Calculations on YNaCl$_{2}$Br$_{2}$ (space group R3m, rhombohedral) with r²SCAN yield a harmonic average of the effective mass of holes over crystal directions of 0.997 m_e. With MS-PBEl, we obtain for VMgSe$_{2}$ (space group C2/m, monoclinic) a harmonic average of the effective mass of holes over crystal directions of 1.363 m_e and a maximum atom-resolved spin moment of 2.593 μ_B. With GGA-PBEsol, we obtain for In3Al2P4Sb (space group R3m) a harmonic average of the effective mass of holes over crystal directions of 0.209 m_e. With r²SCAN, we obtain for WAlInO6 (space group P-31c, No. 163) ((11-20) biaxial strain, ε = -2.4%) (remark: doubtful) a harmonic average of the effective mass of holes over crystal directions of 1.631 m_e.